Calculated properties

PBE+U gives Dy2V2O7 (Fd-3m) a cell volume per atom of 11.8 Å³/atom.
PBEsol gives a sheet of Ge4NH4Cl an a-axis lattice constant of 4.740 Å, a cell length b of 6.815 Å and a thickness between the outermost atoms of 4.116 Å.
revTPSS gives WSiC2 (P63mc, no. 186) a mean density of states in a window of roughly ±0.2 eV centred on E_F of 0.471 states/eV per atom.
PBEsol gives Ga3P2As (Imm2, no. 44) (constrained to the In3P2As lattice) (remark: doubtful) a G_H of 33.03 GPa, a polycrystalline Young's modulus (Hill) of 65.06 GPa, a Poisson's ratio (Voigt–Reuss–Hill average) of -0.015, a longitudinal wave velocity of the polycrystalline aggregate of 4.228 km/s, an aggregate shear-wave velocity V_S of 3.012 km/s and a Debye characteristic temperature from elastic data of 326.6 K.